[HSE03] Cu3Au-type Ir₃V: electronic density of states near the Fermi level (within about 0.4 eV) = 0.400 states/eV per atom